Relaxed structures from a DFT study of atomic H adsorbed on Al-terminated RuAl(100) precovered with 14.9 H per nm²

They can include metastable forms and reference structures, such as a clean host or a free molecule. Learned potentials proposed many of the starting structures, and made any amorphous part.

A slab (Al48H17Ru36), relaxed in rev-vdW-DF2 with the first 48 atoms held:
101
Lattice="10.7907 0 0 -4.1503 9.9606 0 0 0 25" pbc="T T F"
Al 0 0 6
Al 4.15 0.83 6
Al 8.3 1.66 6
Al 1.66 2.49 6
Al 5.81 3.32 6
Al -0.83 4.15 6
Al 3.32 4.98 6
Al 7.471 5.81 6
Al 0.83 6.64 6
Al 4.98 7.471 6
Al -1.66 8.3 6
Al 2.49 9.131 6
Ru 2.075 0.415 7.496
Ru 6.225 1.245 7.496
Ru -0.415 2.075 7.496
Ru 3.735 2.905 7.496
Ru 7.886 3.735 7.496
Ru 1.245 4.565 7.496
Ru 5.395 5.395 7.496
Ru -1.245 6.225 7.496
Ru 2.905 7.056 7.496
Ru 7.055 7.886 7.496
Ru 0.415 8.716 7.496
Ru 4.565 9.546 7.496
Al 0 0 8.993
Al 4.15 0.83 8.993
Al 8.3 1.66 8.993
Al 1.66 2.49 8.993
Al 5.81 3.32 8.993
Al -0.83 4.15 8.993
Al 3.32 4.98 8.993
Al 7.471 5.81 8.993
Al 0.83 6.64 8.993
Al 4.98 7.471 8.993
Al -1.66 8.3 8.993
Al 2.49 9.131 8.993
Ru 2.075 0.415 10.489
Ru 6.225 1.245 10.489
Ru -0.415 2.075 10.489
Ru 3.735 2.905 10.489
Ru 7.886 3.735 10.489
Ru 1.245 4.565 10.489
Ru 5.395 5.395 10.489
Ru -1.245 6.225 10.489
Ru 2.905 7.056 10.489
Ru 7.055 7.886 10.489
Ru 0.415 8.716 10.489
Ru 4.565 9.546 10.489
Al 4.162 0.851 11.925
Al 1.652 2.504 11.925
Al 0.832 6.625 11.923
Al -1.677 8.275 11.924
Al 2.515 9.137 11.929
Al 8.295 1.665 11.982
Al 5.822 3.336 11.982
Al -0.838 4.143 11.983
Al 3.329 4.977 11.971
Al 7.458 5.805 11.991
Al 4.991 7.468 11.981
Al 6.62 9.957 11.967
Ru 2.062 0.412 13.431
Ru 6.218 1.266 13.543
Ru -0.439 2.068 13.542
Ru 3.752 2.923 13.535
Ru 1.246 4.563 13.537
Ru -1.26 6.213 13.542
Ru 2.931 7.034 13.525
Ru 7.049 7.89 13.55
Ru 0.424 8.71 13.453
Ru 4.584 9.55 13.548
Ru 7.887 3.734 13.56
Ru 5.391 5.399 13.561
Al 4.082 0.772 14.694
Al 1.666 2.429 14.673
Al 0.824 6.681 14.682
Al -1.631 8.369 14.697
Al 2.466 9.123 14.672
Al 0.066 0.013 14.985
Al 8.298 1.652 14.989
Al 5.822 3.334 14.991
Al -0.834 4.142 14.977
Al 3.327 4.975 14.985
Al 7.46 5.809 14.982
Al 4.996 7.482 14.988
H 6.202 1.267 15.219
H -0.46 2.078 15.214
H 3.748 2.911 15.214
H 7.893 3.731 15.229
H 1.249 4.552 15.212
H 5.385 5.406 15.23
H -1.261 6.222 15.219
H 2.935 7.031 15.204
H 7.047 7.874 15.22
H 4.598 9.553 15.218
H 0.1 0.023 16.583
H 8.254 1.599 16.582
H 5.759 3.272 16.584
H -0.735 4.167 16.573
H 3.219 4.965 16.58
H 7.508 5.867 16.575
H 4.908 7.511 16.58

A slab (Al48H17Ru36), relaxed in rev-vdW-DF2 with the first 48 atoms held:
101
Lattice="10.7907 0 0 -4.1503 9.9606 0 0 0 25" pbc="T T F"
Al 0 0 6
Al 4.15 0.83 6
Al 8.3 1.66 6
Al 1.66 2.49 6
Al 5.81 3.32 6
Al -0.83 4.15 6
Al 3.32 4.98 6
Al 7.471 5.81 6
Al 0.83 6.64 6
Al 4.98 7.471 6
Al -1.66 8.3 6
Al 2.49 9.131 6
Ru 2.075 0.415 7.496
Ru 6.225 1.245 7.496
Ru -0.415 2.075 7.496
Ru 3.735 2.905 7.496
Ru 7.886 3.735 7.496
Ru 1.245 4.565 7.496
Ru 5.395 5.395 7.496
Ru -1.245 6.225 7.496
Ru 2.905 7.056 7.496
Ru 7.055 7.886 7.496
Ru 0.415 8.716 7.496
Ru 4.565 9.546 7.496
Al 0 0 8.993
Al 4.15 0.83 8.993
Al 8.3 1.66 8.993
Al 1.66 2.49 8.993
Al 5.81 3.32 8.993
Al -0.83 4.15 8.993
Al 3.32 4.98 8.993
Al 7.471 5.81 8.993
Al 0.83 6.64 8.993
Al 4.98 7.471 8.993
Al -1.66 8.3 8.993
Al 2.49 9.131 8.993
Ru 2.075 0.415 10.489
Ru 6.225 1.245 10.489
Ru -0.415 2.075 10.489
Ru 3.735 2.905 10.489
Ru 7.886 3.735 10.489
Ru 1.245 4.565 10.489
Ru 5.395 5.395 10.489
Ru -1.245 6.225 10.489
Ru 2.905 7.056 10.489
Ru 7.055 7.886 10.489
Ru 0.415 8.716 10.489
Ru 4.565 9.546 10.489
Al -0.855 4.122 11.934
Al 3.359 4.968 11.941
Al 0.823 6.665 11.931
Al -1.672 8.322 11.945
Al 4.152 0.835 11.992
Al 8.296 1.656 12.003
Al 1.667 2.464 11.974
Al 5.808 3.312 11.999
Al 7.46 5.808 11.979
Al 4.991 7.475 11.982
Al 2.496 9.161 11.983
Al 6.637 9.955 11.996
Ru 1.249 4.553 13.407
Ru 2.898 7.067 13.444
Ru -0.411 2.066 13.546
Ru 7.879 3.738 13.548
Ru 5.42 5.398 13.546
Ru -1.239 6.225 13.459
Ru 7.024 7.874 13.545
Ru 0.429 8.728 13.541
Ru 2.073 0.433 13.556
Ru 6.221 1.239 13.561
Ru 3.73 2.903 13.557
Ru 4.563 9.539 13.556
Al -0.783 4.207 14.702
Al 3.265 5.043 14.695
Al 0.857 6.573 14.714
Al -1.661 8.256 14.684
Al 4.152 0.842 15.005
Al 8.291 1.654 14.987
Al 1.644 2.559 14.981
Al 5.809 3.325 14.994
Al 7.539 5.826 14.999
Al 4.901 7.44 14.995
Al 2.505 9.062 14.996
Al 6.64 9.953 14.994
H 2.073 0.44 15.225
H 6.227 1.215 15.227
H -0.43 2.052 15.214
H 3.743 2.905 15.225
H 7.876 3.724 15.217
H 5.471 5.392 15.212
H 6.952 7.871 15.212
H 0.388 8.759 15.212
H 4.586 9.561 15.221
H 4.1 0.777 16.595
H 8.341 1.712 16.577
H 1.615 2.652 16.576
H 5.76 3.353 16.585
H 7.573 5.833 16.595
H 4.907 7.402 16.588
H 2.455 9.048 16.588
H -4.092 9.923 16.585

A slab (Al48H17Ru36), relaxed in rev-vdW-DF2 with the first 48 atoms held:
101
Lattice="10.7907 0 0 -4.1503 9.9606 0 0 0 25" pbc="T T F"
Al 0 0 6
Al 4.15 0.83 6
Al 8.3 1.66 6
Al 1.66 2.49 6
Al 5.81 3.32 6
Al -0.83 4.15 6
Al 3.32 4.98 6
Al 7.471 5.81 6
Al 0.83 6.64 6
Al 4.98 7.471 6
Al -1.66 8.3 6
Al 2.49 9.131 6
Ru 2.075 0.415 7.496
Ru 6.225 1.245 7.496
Ru -0.415 2.075 7.496
Ru 3.735 2.905 7.496
Ru 7.886 3.735 7.496
Ru 1.245 4.565 7.496
Ru 5.395 5.395 7.496
Ru -1.245 6.225 7.496
Ru 2.905 7.056 7.496
Ru 7.055 7.886 7.496
Ru 0.415 8.716 7.496
Ru 4.565 9.546 7.496
Al 0 0 8.993
Al 4.15 0.83 8.993
Al 8.3 1.66 8.993
Al 1.66 2.49 8.993
Al 5.81 3.32 8.993
Al -0.83 4.15 8.993
Al 3.32 4.98 8.993
Al 7.471 5.81 8.993
Al 0.83 6.64 8.993
Al 4.98 7.471 8.993
Al -1.66 8.3 8.993
Al 2.49 9.131 8.993
Ru 2.075 0.415 10.489
Ru 6.225 1.245 10.489
Ru -0.415 2.075 10.489
Ru 3.735 2.905 10.489
Ru 7.886 3.735 10.489
Ru 1.245 4.565 10.489
Ru 5.395 5.395 10.489
Ru -1.245 6.225 10.489
Ru 2.905 7.056 10.489
Ru 7.055 7.886 10.489
Ru 0.415 8.716 10.489
Ru 4.565 9.546 10.489
Al 8.307 1.661 11.93
Al 1.647 2.483 11.93
Al 5.824 3.34 11.923
Al 3.318 4.987 11.93
Al 2.489 9.116 11.93
Al 4.132 0.803 11.959
Al -0.836 4.156 11.972
Al 7.483 5.829 11.98
Al 0.82 6.654 11.983
Al 4.988 7.468 11.972
Al -1.668 8.288 11.991
Al -4.134 9.957 11.983
Ru 6.205 1.243 13.453
Ru -0.42 2.075 13.544
Ru 3.741 2.885 13.453
Ru 7.892 3.761 13.532
Ru 1.214 4.582 13.526
Ru 5.417 5.411 13.532
Ru 2.908 7.05 13.545
Ru 4.593 9.524 13.527
Ru 2.089 0.398 13.55
Ru -1.242 6.221 13.56
Ru 7.05 7.887 13.56
Ru 0.394 8.722 13.55
Al 8.229 1.645 14.673
Al 1.717 2.497 14.682
Al 5.774 3.265 14.696
Al 3.334 4.908 14.673
Al 2.474 9.186 14.682
Al 0.019 0.002 14.98
Al 4.194 0.896 15.013
Al -0.839 4.15 14.986
Al 7.483 5.829 14.989
Al 0.825 6.659 14.98
Al 4.984 7.462 14.985
Al -1.663 8.296 14.995
H 2.095 0.38 15.221
H -0.416 2.077 15.218
H 7.872 3.757 15.211
H 1.213 4.581 15.207
H 5.421 5.391 15.211
H -1.235 6.219 15.229
H 2.909 7.05 15.218
H 7.046 7.892 15.229
H 0.375 8.721 15.221
H 4.592 9.523 15.208
H -0.027 0.087 16.575
H 4.159 0.844 16.612
H -0.816 4.062 16.581
H 7.426 5.744 16.581
H 0.921 6.648 16.575
H 4.894 7.449 16.581
H -1.67 8.285 16.585

A slab (Al48H17Ru36), relaxed in rev-vdW-DF2 with the first 48 atoms held:
101
Lattice="10.7907 0 0 -4.1503 9.9606 0 0 0 25" pbc="T T F"
Al 0 0 6
Al 4.15 0.83 6
Al 8.3 1.66 6
Al 1.66 2.49 6
Al 5.81 3.32 6
Al -0.83 4.15 6
Al 3.32 4.98 6
Al 7.471 5.81 6
Al 0.83 6.64 6
Al 4.98 7.471 6
Al -1.66 8.3 6
Al 2.49 9.131 6
Ru 2.075 0.415 7.496
Ru 6.225 1.245 7.496
Ru -0.415 2.075 7.496
Ru 3.735 2.905 7.496
Ru 7.886 3.735 7.496
Ru 1.245 4.565 7.496
Ru 5.395 5.395 7.496
Ru -1.245 6.225 7.496
Ru 2.905 7.056 7.496
Ru 7.055 7.886 7.496
Ru 0.415 8.716 7.496
Ru 4.565 9.546 7.496
Al 0 0 8.993
Al 4.15 0.83 8.993
Al 8.3 1.66 8.993
Al 1.66 2.49 8.993
Al 5.81 3.32 8.993
Al -0.83 4.15 8.993
Al 3.32 4.98 8.993
Al 7.471 5.81 8.993
Al 0.83 6.64 8.993
Al 4.98 7.471 8.993
Al -1.66 8.3 8.993
Al 2.49 9.131 8.993
Ru 2.075 0.415 10.489
Ru 6.225 1.245 10.489
Ru -0.415 2.075 10.489
Ru 3.735 2.905 10.489
Ru 7.886 3.735 10.489
Ru 1.245 4.565 10.489
Ru 5.395 5.395 10.489
Ru -1.245 6.225 10.489
Ru 2.905 7.056 10.489
Ru 7.055 7.886 10.489
Ru 0.415 8.716 10.489
Ru 4.565 9.546 10.489
Al 10.779 0.021 11.945
Al 7.445 5.783 11.934
Al 0.869 6.628 11.941
Al -1.667 8.326 11.931
Al 4.156 0.86 11.983
Al 8.297 1.654 11.996
Al 1.662 2.495 11.992
Al 5.805 3.316 12.003
Al -0.824 4.124 11.974
Al 3.318 4.973 11.999
Al 4.97 7.468 11.979
Al 2.5 9.136 11.982
Ru -1.241 6.213 13.407
Ru 0.408 8.727 13.444
Ru 2.09 0.427 13.54
Ru 7.889 3.726 13.546
Ru 5.389 5.398 13.548
Ru 2.93 7.058 13.546
Ru 7.062 7.885 13.459
Ru 4.534 9.534 13.545
Ru 6.223 1.238 13.556
Ru -0.417 2.093 13.556
Ru 3.731 2.899 13.561
Ru 1.24 4.563 13.557
Al 7.518 5.867 14.702
Al 0.775 6.703 14.695
Al -1.633 8.233 14.714
Al 6.64 9.916 14.684
Al 4.165 0.762 14.995
Al 8.3 1.652 14.994
Al 1.662 2.502 15.005
Al 5.801 3.314 14.987
Al -0.846 4.219 14.981
Al 3.319 4.985 14.994
Al 5.049 7.486 14.999
Al 2.411 9.1 14.995
H 2.048 0.459 15.212
H 6.247 1.26 15.221
H -0.417 2.101 15.225
H 3.737 2.876 15.227
H 7.871 3.712 15.214
H 1.253 4.565 15.225
H 5.386 5.384 15.217
H 2.981 7.052 15.212
H 4.461 9.531 15.212
H 4.115 0.747 16.588
H 8.359 1.622 16.585
H 1.61 2.437 16.595
H 5.85 3.373 16.577
H -0.876 4.313 16.576
H 3.27 5.013 16.585
H 5.083 7.493 16.595
H 2.417 9.062 16.588

A slab (Al48H17Ru36), relaxed in rev-vdW-DF2 with the first 48 atoms held:
101
Lattice="10.7907 0 0 -4.1503 9.9606 0 0 0 25" pbc="T T F"
Al 0 0 6
Al 4.15 0.83 6
Al 8.3 1.66 6
Al 1.66 2.49 6
Al 5.81 3.32 6
Al -0.83 4.15 6
Al 3.32 4.98 6
Al 7.471 5.81 6
Al 0.83 6.64 6
Al 4.98 7.471 6
Al -1.66 8.3 6
Al 2.49 9.131 6
Ru 2.075 0.415 7.496
Ru 6.225 1.245 7.496
Ru -0.415 2.075 7.496
Ru 3.735 2.905 7.496
Ru 7.886 3.735 7.496
Ru 1.245 4.565 7.496
Ru 5.395 5.395 7.496
Ru -1.245 6.225 7.496
Ru 2.905 7.056 7.496
Ru 7.055 7.886 7.496
Ru 0.415 8.716 7.496
Ru 4.565 9.546 7.496
Al 0 0 8.993
Al 4.15 0.83 8.993
Al 8.3 1.66 8.993
Al 1.66 2.49 8.993
Al 5.81 3.32 8.993
Al -0.83 4.15 8.993
Al 3.32 4.98 8.993
Al 7.471 5.81 8.993
Al 0.83 6.64 8.993
Al 4.98 7.471 8.993
Al -1.66 8.3 8.993
Al 2.49 9.131 8.993
Ru 2.075 0.415 10.489
Ru 6.225 1.245 10.489
Ru -0.415 2.075 10.489
Ru 3.735 2.905 10.489
Ru 7.886 3.735 10.489
Ru 1.245 4.565 10.489
Ru 5.395 5.395 10.489
Ru -1.245 6.225 10.489
Ru 2.905 7.056 10.489
Ru 7.055 7.886 10.489
Ru 0.415 8.716 10.489
Ru 4.565 9.546 10.489
Al 8.328 1.646 11.949
Al 5.804 3.343 11.936
Al -1.661 8.302 11.949
Al 0.005 0 11.998
Al 4.125 0.801 11.962
Al 1.646 2.497 11.98
Al -0.819 4.144 11.974
Al 3.311 4.991 11.952
Al 7.474 5.835 11.973
Al 0.831 6.644 11.996
Al 4.971 7.472 11.983
Al 2.506 9.107 11.976
Ru 6.2 1.228 13.421
Ru 7.882 3.754 13.448
Ru 3.748 2.876 13.462
Ru 1.206 4.562 13.541
Ru 5.416 5.414 13.54
Ru -1.245 6.205 13.546
Ru 7.036 7.876 13.55
Ru 0.437 8.731 13.55
Ru 2.084 0.445 13.551
Ru -0.396 2.076 13.555
Ru 2.905 7.064 13.564
Ru 4.572 9.539 13.551
Al 8.217 1.715 14.686
Al 5.832 3.256 14.708
Al 3.328 4.901 14.676
Al -1.659 8.307 14.666
Al 0.001 0.015 14.986
Al 4.2 0.906 15.012
Al 1.737 2.522 15.005
Al -0.907 4.109 15.003
Al 7.483 5.733 14.996
Al 0.841 6.638 14.986
Al 4.971 7.479 15.012
Al 2.485 9.208 14.988
H 2.092 0.393 15.224
H -0.338 2.071 15.221
H 1.133 4.564 15.207
H 5.373 5.434 15.213
H -1.23 6.256 15.218
H 2.904 7.074 15.233
H 7.066 7.858 15.223
H 0.379 8.713 15.221
H 4.592 9.54 15.219
H 4.15 0.789 16.605
H 1.728 2.559 16.599
H -0.908 4.101 16.596
H 7.474 5.8 16.591
H 0.818 6.646 16.581
H 4.951 7.418 16.603
H 2.52 9.259 16.581
H -4.132 9.947 16.581

A slab (Al48H17Ru36), relaxed in rev-vdW-DF2 with the first 48 atoms held:
101
Lattice="10.7907 0 0 -4.1503 9.9606 0 0 0 25" pbc="T T F"
Al 0 0 6
Al 4.15 0.83 6
Al 8.3 1.66 6
Al 1.66 2.49 6
Al 5.81 3.32 6
Al -0.83 4.15 6
Al 3.32 4.98 6
Al 7.471 5.81 6
Al 0.83 6.64 6
Al 4.98 7.471 6
Al -1.66 8.3 6
Al 2.49 9.131 6
Ru 2.075 0.415 7.496
Ru 6.225 1.245 7.496
Ru -0.415 2.075 7.496
Ru 3.735 2.905 7.496
Ru 7.886 3.735 7.496
Ru 1.245 4.565 7.496
Ru 5.395 5.395 7.496
Ru -1.245 6.225 7.496
Ru 2.905 7.056 7.496
Ru 7.055 7.886 7.496
Ru 0.415 8.716 7.496
Ru 4.565 9.546 7.496
Al 0 0 8.993
Al 4.15 0.83 8.993
Al 8.3 1.66 8.993
Al 1.66 2.49 8.993
Al 5.81 3.32 8.993
Al -0.83 4.15 8.993
Al 3.32 4.98 8.993
Al 7.471 5.81 8.993
Al 0.83 6.64 8.993
Al 4.98 7.471 8.993
Al -1.66 8.3 8.993
Al 2.49 9.131 8.993
Ru 2.075 0.415 10.489
Ru 6.225 1.245 10.489
Ru -0.415 2.075 10.489
Ru 3.735 2.905 10.489
Ru 7.886 3.735 10.489
Ru 1.245 4.565 10.489
Ru 5.395 5.395 10.489
Ru -1.245 6.225 10.489
Ru 2.905 7.056 10.489
Ru 7.055 7.886 10.489
Ru 0.415 8.716 10.489
Ru 4.565 9.546 10.489
Al 5.796 3.303 11.939
Al 3.296 4.951 11.935
Al 7.496 5.835 11.944
Al 2.485 9.147 11.94
Al 0.01 0.007 12.002
Al 4.143 0.827 11.991
Al 8.313 1.631 11.983
Al 1.654 2.484 12.002
Al -0.806 4.151 11.981
Al 0.817 6.638 11.982
Al 4.997 7.508 11.969
Al -1.678 8.302 11.998
Ru 7.905 3.72 13.429
Ru 5.386 5.42 13.428
Ru 2.917 7.053 13.43
Ru 6.224 1.24 13.543
Ru -1.222 6.232 13.549
Ru 0.391 8.712 13.537
Ru 2.077 0.416 13.56
Ru -0.423 2.08 13.562
Ru 3.738 2.897 13.564
Ru 1.226 4.561 13.55
Ru 7.035 7.881 13.57
Ru 4.585 9.55 13.555
Al 5.88 3.407 14.699
Al 3.347 5.048 14.698
Al 7.441 5.729 14.7
Al 2.508 9.059 14.689
Al 4.148 0.827 14.997
Al 8.283 1.726 14.993
Al 1.645 2.496 15
Al -0.9 4.153 14.996
Al 0.922 6.65 14.987
Al 4.916 7.406 15.007
Al -1.677 8.285 14.999
Al 6.636 9.959 15.012
H 2.079 0.413 15.226
H 6.227 1.145 15.212
H -0.397 2.064 15.226
H 3.752 2.921 15.239
H 1.178 4.546 15.218
H -1.167 6.258 15.214
H 7.032 7.885 15.235
H 0.371 8.722 15.208
H 4.582 9.586 15.225
H 0.004 0.015 16.601
H 4.24 0.829 16.59
H 8.201 1.666 16.586
H 1.7 2.548 16.59
H -0.926 4.182 16.59
H 0.944 6.674 16.584
H 4.955 7.428 16.606
H -1.685 8.248 16.591

A slab (Al48H16Ru36), relaxed in rev-vdW-DF2 with the first 48 atoms held:
100
Lattice="10.7907 0 0 -4.1503 9.9606 0 0 0 25" pbc="T T F"
Al 0 0 6
Al 4.15 0.83 6
Al 8.3 1.66 6
Al 1.66 2.49 6
Al 5.81 3.32 6
Al -0.83 4.15 6
Al 3.32 4.98 6
Al 7.471 5.81 6
Al 0.83 6.64 6
Al 4.98 7.471 6
Al -1.66 8.3 6
Al 2.49 9.131 6
Ru 2.075 0.415 7.496
Ru 6.225 1.245 7.496
Ru -0.415 2.075 7.496
Ru 3.735 2.905 7.496
Ru 7.886 3.735 7.496
Ru 1.245 4.565 7.496
Ru 5.395 5.395 7.496
Ru -1.245 6.225 7.496
Ru 2.905 7.056 7.496
Ru 7.055 7.886 7.496
Ru 0.415 8.716 7.496
Ru 4.565 9.546 7.496
Al 0 0 8.993
Al 4.15 0.83 8.993
Al 8.3 1.66 8.993
Al 1.66 2.49 8.993
Al 5.81 3.32 8.993
Al -0.83 4.15 8.993
Al 3.32 4.98 8.993
Al 7.471 5.81 8.993
Al 0.83 6.64 8.993
Al 4.98 7.471 8.993
Al -1.66 8.3 8.993
Al 2.49 9.131 8.993
Ru 2.075 0.415 10.489
Ru 6.225 1.245 10.489
Ru -0.415 2.075 10.489
Ru 3.735 2.905 10.489
Ru 7.886 3.735 10.489
Ru 1.245 4.565 10.489
Ru 5.395 5.395 10.489
Ru -1.245 6.225 10.489
Ru 2.905 7.056 10.489
Ru 7.055 7.886 10.489
Ru 0.415 8.716 10.489
Ru 4.565 9.546 10.489
Al 4.173 0.838 11.93
Al 1.638 2.51 11.934
Al 0.83 6.635 11.935
Al -1.674 8.271 11.931
Al 2.512 9.133 11.941
Al 8.304 1.665 11.995
Al 5.837 3.337 11.985
Al -0.841 4.14 11.993
Al 3.325 4.99 11.973
Al 7.456 5.801 11.997
Al 4.988 7.466 11.988
Al 6.615 9.957 11.973
Ru 2.062 0.408 13.409
Ru 3.747 2.916 13.446
Ru 6.228 1.262 13.548
Ru 1.24 4.574 13.536
Ru -1.263 6.215 13.543
Ru 2.931 7.027 13.535
Ru 0.415 8.732 13.488
Ru -0.412 2.072 13.567
Ru 7.882 3.73 13.572
Ru 5.387 5.392 13.571
Ru 7.045 7.883 13.551
Ru 4.587 9.55 13.557
Al 4.064 0.861 14.717
Al 1.748 2.447 14.698
Al 0.824 6.687 14.693
Al -1.64 8.373 14.706
Al 2.468 9.121 14.686
Al 0.074 0.014 14.984
Al 8.308 1.662 15.001
Al 5.742 3.304 14.996
Al -0.833 4.139 14.988
Al 3.331 4.886 14.996
Al 7.456 5.796 14.995
Al 4.985 7.473 15.001
H 6.264 1.243 15.219
H -0.413 2.083 15.236
H 7.855 3.723 15.239
H 1.213 4.638 15.208
H 5.396 5.422 15.236
H -1.26 6.221 15.22
H 2.935 6.974 15.211
H 7.038 7.863 15.22
H 4.603 9.555 15.227
H 0.153 0.011 16.581
H 8.272 1.593 16.594
H 5.739 3.262 16.591
H -0.74 4.183 16.583
H 3.217 4.95 16.59
H 7.509 5.874 16.587
H 4.912 7.516 16.593
